Simulation summary

| crystal | case | method | remark | result |
|---|---|---|---|---|
| interstitial H in amorphous In-Ga-Zn oxide (In:Ga:Zn = 2:2:1) | 168-atom sample no. 8 | HSE06 (relaxed in HSE06) + transition-state theory with r2SCAN prefactors | a learned potential made the glass; the activation energy is too high, to judge by measurements | log10 diffusion coefficient (cm²/s) of the defect with charge +1 at T = 100 °C -18.3; log10 diffusion coefficient (cm²/s) of the defect with charge +1 at T = 200 °C -14.6; log10 diffusion coefficient (cm²/s) of the defect with charge +1 at T = 300 °C -12.2; log10 diffusion coefficient (cm²/s) of the defect with charge +1 at T = 400 °C -10.5 |
| oxygen vacancy in amorphous indium–gallium–zinc oxide (In:Ga:Zn atomic ratio 3:1:1) | realization no. 6 of the 168-atom cell | HSE06 (relaxed in HSE06) + transition-state theory with r2SCAN prefactors | a learned potential made the glass; not checked against measurements | base-10 logarithm of the defect diffusivity in cm²/s at 300 °C, Fermi energy at the conduction band edge, with trapping at charge 0 -14.9; base-10 logarithm of the defect diffusivity in cm²/s at 400 °C, Fermi energy at the conduction band edge, with trapping at charge 0 -12.6 |
| H_i defect in amorphous In-Zn oxide, cation ratio In:Zn = 5:1 | realization no. 4 of the 174-atom cell | HSE06 + transition-state theory with r2SCAN prefactors | a learned potential made the glass; the activation energy is too high, to judge by measurements | log10 diffusion coefficient (cm²/s) of the defect with charge +1 at T = 100 °C -19.2; log10 diffusion coefficient (cm²/s) of the defect with charge +1 at T = 200 °C -15.6; log10 diffusion coefficient (cm²/s) of the defect with charge +1 at T = 300 °C -13.2; log10 diffusion coefficient (cm²/s) of the defect with charge +1 at T = 400 °C -11.4 |
| an O vacancy in amorphous In-Ga-Zn oxide (In:Ga:Zn = 2:1:1) | 171-atom sample no. 4 | HSE06 + transition-state theory with r2SCAN prefactors | a learned potential made the glass; not checked against measurements; the highest saddle's energy is only estimated; corrected for the glass's own relaxation | log10 diffusion coefficient (cm²/s) of the defect with charge +2 at T = 100 °C -16.4; log10 diffusion coefficient (cm²/s) of the defect with charge +2 at T = 200 °C -13.3; log10 diffusion coefficient (cm²/s) of the defect with charge +2 at T = 300 °C -11.3; log10 diffusion coefficient (cm²/s) of the defect with charge +2 at T = 400 °C -9.9 |
| interstitial H in amorphous Ga-Zn oxide (Ga:Zn = 1:1) | 162-atom sample no. 4 | r2SCAN + transition-state theory | a learned potential made the glass; the activation energy is too high, to judge by measurements | log10 diffusion coefficient (cm²/s) of the defect with charge +1 at T = 100 °C -16.9; log10 diffusion coefficient (cm²/s) of the defect with charge +1 at T = 200 °C -13.7; log10 diffusion coefficient (cm²/s) of the defect with charge +1 at T = 300 °C -11.6; log10 diffusion coefficient (cm²/s) of the defect with charge +1 at T = 400 °C -10.1 |
| O-site vacancy in a low-density amorphous InGaZnO4 model (5.24 g/cm³) | realization no. 3 of the 168-atom cell | DD-PBE0 + transition-state theory with r2SCAN prefactors | a learned potential made the glass; not checked against measurements; corrected for the glass's own relaxation | log10 diffusion coefficient (cm²/s) of the defect with charge +2 at T = 100 °C -24.4; log10 diffusion coefficient (cm²/s) of the defect with charge +2 at T = 200 °C -19.0; log10 diffusion coefficient (cm²/s) of the defect with charge +2 at T = 300 °C -15.5; log10 diffusion coefficient (cm²/s) of the defect with charge +2 at T = 400 °C -13.1 |
| amorphous indium gallium zinc oxide (In:Ga:Zn = 1:2:1 in atomic ratio) with interstitial hydrogen | realization no. 3 of the 171-atom cell | HISS + transition-state theory with r2SCAN prefactors | a learned potential made the glass; the activation energy is too high, to judge by measurements | log10 diffusion coefficient (cm²/s) of the defect with charge +1 at T = 100 °C -18.8; log10 diffusion coefficient (cm²/s) of the defect with charge +1 at T = 200 °C -15.0; log10 diffusion coefficient (cm²/s) of the defect with charge +1 at T = 300 °C -12.5; log10 diffusion coefficient (cm²/s) of the defect with charge +1 at T = 400 °C -10.7 |
| oxygen vacancy in amorphous indium–gallium oxide (In:Ga atomic ratio 1:2) | realization no. 7 of the 180-atom cell | DD-PBE0 + transition-state theory with r2SCAN prefactors | a learned potential made the glass; not checked against measurements | base-10 logarithm of the defect diffusivity in cm²/s at 100 °C, Fermi energy at the conduction band edge, with trapping at charge 0 -33.3; base-10 logarithm of the defect diffusivity in cm²/s at 200 °C, Fermi energy at the conduction band edge, with trapping at charge 0 -26.2; base-10 logarithm of the defect diffusivity in cm²/s at 300 °C, Fermi energy at the conduction band edge, with trapping at charge 0 -21.6; base-10 logarithm of the defect diffusivity in cm²/s at 400 °C, Fermi energy at the conduction band edge, with trapping at charge 0 -18.3 |
| oxygen vacancy in amorphous indium–gallium–zinc oxide (In:Ga:Zn atomic ratio 1:3:6) | realization no. 1 of the 154-atom cell | HSE06 (relaxed in HSE06) + transition-state theory with r2SCAN prefactors | a learned potential made the glass; not checked against measurements | base-10 logarithm of the defect diffusivity in cm²/s at 100 °C, Fermi energy at the conduction band edge, with trapping at charge 0 -27.3; base-10 logarithm of the defect diffusivity in cm²/s at 200 °C, Fermi energy at the conduction band edge, with trapping at charge 0 -21.4; base-10 logarithm of the defect diffusivity in cm²/s at 300 °C, Fermi energy at the conduction band edge, with trapping at charge 0 -17.6; base-10 logarithm of the defect diffusivity in cm²/s at 400 °C, Fermi energy at the conduction band edge, with trapping at charge 0 -15.0 |
| H_i defect in amorphous Ga-Zn oxide, cation ratio Ga:Zn = 5:1 | realization no. 5 of the 174-atom cell | r2SCAN + transition-state theory | a learned potential made the glass; the activation energy is too high, to judge by measurements | base-10 logarithm of the defect diffusivity in cm²/s at 100 °C, Fermi energy at the conduction band edge, with trapping at charge -1 -17.4; base-10 logarithm of the defect diffusivity in cm²/s at 200 °C, Fermi energy at the conduction band edge, with trapping at charge -1 -14.2; base-10 logarithm of the defect diffusivity in cm²/s at 300 °C, Fermi energy at the conduction band edge, with trapping at charge -1 -12.1; base-10 logarithm of the defect diffusivity in cm²/s at 400 °C, Fermi energy at the conduction band edge, with trapping at charge -1 -10.6 |
| amorphous indium gallium zinc oxide (In:Ga:Zn = 5:1:6 in atomic ratio) with interstitial hydrogen | realization no. 4 of the 162-atom cell | HSE06 + transition-state theory with r2SCAN prefactors | a learned potential made the glass; the activation energy is too high, to judge by measurements | log10 diffusion coefficient (cm²/s) of the defect with charge +1 at T = 100 °C -15.0; log10 diffusion coefficient (cm²/s) of the defect with charge +1 at T = 200 °C -12.2; log10 diffusion coefficient (cm²/s) of the defect with charge +1 at T = 300 °C -10.3; log10 diffusion coefficient (cm²/s) of the defect with charge +1 at T = 400 °C -9.0 |
| an O vacancy in amorphous Ga-Zn oxide (Ga:Zn = 2:1) | 168-atom sample no. 2 | HISS + transition-state theory with r2SCAN prefactors | a learned potential made the glass; not checked against measurements | log10 diffusion coefficient (cm²/s) of the defect with charge +2 at T = 100 °C -27.1; log10 diffusion coefficient (cm²/s) of the defect with charge +2 at T = 200 °C -21.3; log10 diffusion coefficient (cm²/s) of the defect with charge +2 at T = 300 °C -17.6; log10 diffusion coefficient (cm²/s) of the defect with charge +2 at T = 400 °C -14.9 |
| oxygen vacancy in amorphous indium–gallium oxide (In:Ga atomic ratio 1:1) | realization no. 5 of the 180-atom cell | HISS + transition-state theory with r2SCAN prefactors | a learned potential made the glass; not checked against measurements | base-10 logarithm of the defect diffusivity in cm²/s at 100 °C, Fermi energy at the conduction band edge, with trapping at charge 0 -19.8; base-10 logarithm of the defect diffusivity in cm²/s at 200 °C, Fermi energy at the conduction band edge, with trapping at charge 0 -16.0; base-10 logarithm of the defect diffusivity in cm²/s at 300 °C, Fermi energy at the conduction band edge, with trapping at charge 0 -13.6; base-10 logarithm of the defect diffusivity in cm²/s at 400 °C, Fermi energy at the conduction band edge, with trapping at charge 0 -11.9 |
| H_i defect in amorphous In-Zn oxide, cation ratio In:Zn = 1:5 | realization no. 5 of the 150-atom cell | HISS + transition-state theory with r2SCAN prefactors | a learned potential made the glass; the activation energy is too high, to judge by measurements | log10 diffusion coefficient (cm²/s) of the defect with charge +1 at T = 100 °C -18.3; log10 diffusion coefficient (cm²/s) of the defect with charge +1 at T = 200 °C -14.6; log10 diffusion coefficient (cm²/s) of the defect with charge +1 at T = 300 °C -12.1; log10 diffusion coefficient (cm²/s) of the defect with charge +1 at T = 400 °C -10.4 |
| oxygen vacancy in amorphous indium–gallium–zinc oxide (In:Ga:Zn atomic ratio 1:1:4) | realization no. 3 of the 156-atom cell | DD-PBE0 + transition-state theory with r2SCAN prefactors | a learned potential made the glass; not checked against measurements; the highest saddle's energy is only estimated | log10 diffusion coefficient (cm²/s) of the defect with charge +2 at T = 100 °C -20.9; log10 diffusion coefficient (cm²/s) of the defect with charge +2 at T = 200 °C -16.8; log10 diffusion coefficient (cm²/s) of the defect with charge +2 at T = 300 °C -14.2; log10 diffusion coefficient (cm²/s) of the defect with charge +2 at T = 400 °C -12.3 |
| oxygen vacancy in amorphous indium–gallium oxide (In:Ga atomic ratio 1:5) | realization no. 2 of the 180-atom cell | r2SCAN + transition-state theory | a learned potential made the glass; not checked against measurements | base-10 logarithm of the defect diffusivity in cm²/s at 100 °C, Fermi energy at the conduction band edge, with trapping at charge 0 -24.5; base-10 logarithm of the defect diffusivity in cm²/s at 200 °C, Fermi energy at the conduction band edge, with trapping at charge 0 -19.7; base-10 logarithm of the defect diffusivity in cm²/s at 300 °C, Fermi energy at the conduction band edge, with trapping at charge 0 -16.6; base-10 logarithm of the defect diffusivity in cm²/s at 400 °C, Fermi energy at the conduction band edge, with trapping at charge 0 -14.4 |
| oxygen vacancy in amorphous indium–gallium–zinc oxide (In:Ga:Zn atomic ratio 1:3:2) | realization no. 6 of the 168-atom cell | DD-PBE0 + transition-state theory with r2SCAN prefactors | a learned potential made the glass; not checked against measurements | base-10 logarithm of the defect diffusivity in cm²/s at 100 °C, Fermi energy at the conduction band edge, with trapping at charge 0 -41.5; base-10 logarithm of the defect diffusivity in cm²/s at 200 °C, Fermi energy at the conduction band edge, with trapping at charge 0 -33.2; base-10 logarithm of the defect diffusivity in cm²/s at 300 °C, Fermi energy at the conduction band edge, with trapping at charge 0 -27.8; base-10 logarithm of the defect diffusivity in cm²/s at 400 °C, Fermi energy at the conduction band edge, with trapping at charge 0 -23.9 |
| oxygen vacancy in amorphous indium–zinc oxide (In:Zn atomic ratio 1:1) | sample-averaged | HSE06 (relaxed in HSE06) + transition-state theory with r2SCAN prefactors | a learned potential made the glass; not checked against measurements | log10 diffusion coefficient (cm²/s) of the defect with charge +2 at T = 100 °C -18.3; log10 diffusion coefficient (cm²/s) of the defect with charge +2 at T = 200 °C -14.9; log10 diffusion coefficient (cm²/s) of the defect with charge +2 at T = 300 °C -12.6; log10 diffusion coefficient (cm²/s) of the defect with charge +2 at T = 400 °C -11.1 |
| interstitial H in amorphous In-Ga-Zn oxide (In:Ga:Zn = 1:4:1) | 174-atom sample no. 4 | r2SCAN + transition-state theory | a learned potential made the glass; the activation energy is too high, to judge by measurements | base-10 logarithm of the defect diffusivity in cm²/s at 100 °C, Fermi energy at the conduction band edge, with trapping at charge -1 -22.0; base-10 logarithm of the defect diffusivity in cm²/s at 200 °C, Fermi energy at the conduction band edge, with trapping at charge -1 -17.6; base-10 logarithm of the defect diffusivity in cm²/s at 300 °C, Fermi energy at the conduction band edge, with trapping at charge -1 -14.8; base-10 logarithm of the defect diffusivity in cm²/s at 400 °C, Fermi energy at the conduction band edge, with trapping at charge -1 -12.9 |
| oxygen vacancy in amorphous indium–gallium–zinc oxide (In:Ga:Zn atomic ratio 10:1:1) | realization no. 1 of the 177-atom cell | DD-PBE0 + transition-state theory with r2SCAN prefactors | a learned potential made the glass; not checked against measurements | log10 diffusion coefficient (cm²/s) of the defect with charge +2 at T = 100 °C -18.9; log10 diffusion coefficient (cm²/s) of the defect with charge +2 at T = 200 °C -15.1; log10 diffusion coefficient (cm²/s) of the defect with charge +2 at T = 300 °C -12.7; log10 diffusion coefficient (cm²/s) of the defect with charge +2 at T = 400 °C -10.9 |
| amorphous indium gallium zinc oxide (In:Ga:Zn = 1:1:2 in atomic ratio) with interstitial hydrogen | realization no. 5 of the 162-atom cell | HSE06 (relaxed in HSE06) + transition-state theory with r2SCAN prefactors | a learned potential made the glass; the activation energy is too high, to judge by measurements | log10 diffusion coefficient (cm²/s) of the defect with charge +1 at T = 100 °C -18.9; log10 diffusion coefficient (cm²/s) of the defect with charge +1 at T = 200 °C -15.2; log10 diffusion coefficient (cm²/s) of the defect with charge +1 at T = 300 °C -12.8; log10 diffusion coefficient (cm²/s) of the defect with charge +1 at T = 400 °C -11.1 |
| an O vacancy in amorphous In-Zn oxide (In:Zn = 1:2) | 156-atom sample no. 4 | r2SCAN + transition-state theory | a learned potential made the glass; not checked against measurements | log10 diffusion coefficient (cm²/s) of the defect with charge +2 at T = 100 °C -16.5; log10 diffusion coefficient (cm²/s) of the defect with charge +2 at T = 200 °C -13.5; log10 diffusion coefficient (cm²/s) of the defect with charge +2 at T = 300 °C -11.6; log10 diffusion coefficient (cm²/s) of the defect with charge +2 at T = 400 °C -10.3 |
| amorphous indium gallium zinc oxide (In:Ga:Zn = 3:1:2 in atomic ratio) with interstitial hydrogen | realization no. 5 of the 168-atom cell | HSE06 (relaxed in HSE06) + transition-state theory with r2SCAN prefactors | a learned potential made the glass; the activation energy is too high, to judge by measurements; the highest saddle's energy is only estimated | log10 diffusion coefficient (cm²/s) of the defect with charge +1 at T = 100 °C -16.6; log10 diffusion coefficient (cm²/s) of the defect with charge +1 at T = 200 °C -13.4; log10 diffusion coefficient (cm²/s) of the defect with charge +1 at T = 300 °C -11.3; log10 diffusion coefficient (cm²/s) of the defect with charge +1 at T = 400 °C -9.8 |
| an O vacancy in amorphous In-Ga oxide (In:Ga = 2:1) | 180-atom sample no. 3 | HISS + transition-state theory with r2SCAN prefactors | a learned potential made the glass; not checked against measurements | log10 diffusion coefficient (cm²/s) of the defect with charge +2 at T = 100 °C -22.1; log10 diffusion coefficient (cm²/s) of the defect with charge +2 at T = 200 °C -17.4; log10 diffusion coefficient (cm²/s) of the defect with charge +2 at T = 300 °C -14.3; log10 diffusion coefficient (cm²/s) of the defect with charge +2 at T = 400 °C -12.1 |